First-principles data

1. Ir(C2H4)(CO)3* dissociation into Ir(CO)3* and C2H4* on the Al/Ir-terminated IrAl(110) surface: r2SCAN+rVV10//rev-vdW-DF2 (remark: the same calculation in rev-vdW-DF2 missed its lab check; the barrier may be too low, as DFT didn't follow the whole path; the barrier may be far too high, as the path may not begin at the reactant's lowest pose) activation energy (E_a) relative to the adsorbed reactant state 0.85 eV
2. elementary step H2* → 2H* on Mo(110) in the presence of 1.7 (CH3)3CN* per nm², 1.75 nm² cell: RPBE//rev-vdW-DF2 activation energy (E_a) relative to the adsorbed reactant state 0.09 eV, transition-state energy relative to the separately adsorbed products 1.18 eV, transition-state energy referenced to the vapour-phase reactant -0.08 eV
3. dissociation of adsorbed AlH2F into adsorbed AlHF and H on the Al/Rh-terminated RhAl(110) surface: RPBE//rev-vdW-DF2 activation energy (E_a) relative to the adsorbed reactant state 0.02 eV, transition-state energy referenced to the vapour-phase reactant -2.56 eV
4. cyclo[CH(O)CH2CH2CHCHCH]_ads → cyclo[CH(O)CH2CHCHCHCH]_ads + H_ads at the ruthenium (10-15) surface: optB88-vdW//rev-vdW-DF2 (remark: the same calculation in rev-vdW-DF2 missed its lab check) activation energy (E_a) relative to the adsorbed reactant state 0.30 eV
5. reaction CoO(tmeda)* → Co(tmeda)* + O* on Co(0001), tmeda: tetramethylethylenediamine: r2SCAN+rVV10//rev-vdW-DF2 (remark: the same calculation in rev-vdW-DF2 missed its lab check; the top lies below the separated reactants or products) activation energy (E_a) relative to the adsorbed reactant state 0.16 eV
6. dissociation of adsorbed CH2CHC into adsorbed CHCHC and H on the Ni/Si-terminated NiSi(111) surface: r2SCAN+rVV10//rev-vdW-DF2 (remark: the same calculation in rev-vdW-DF2 missed its lab check) activation energy (E_a) relative to the adsorbed reactant state 1.09 eV
7. SiH3I* → SiH2I* + H* on the Si-terminated NbSi2(10-12) surface: RPBE//rev-vdW-DF2 (remark: it probably has a faster way to split; the saddle is mainly another motion than the bond's breaking; the reactant is unbound in this method, so this means little) activation energy (E_a) relative to the adsorbed reactant state 0.19 eV
8. C4* (star) → CCC* + C* on Ir(211), star-C4: three bare carbon atoms around a fourth: r2SCAN+rVV10//rev-vdW-DF2 (remark: the same calculation in rev-vdW-DF2 missed its lab check; the surface itself rearranges) activation energy (E_a) relative to the adsorbed reactant state 0.69 eV